Computed values

PBEsol run on ordered Ga0.5Al0.5N (Pmm2) finished: E_form = -1.1 eV atom⁻¹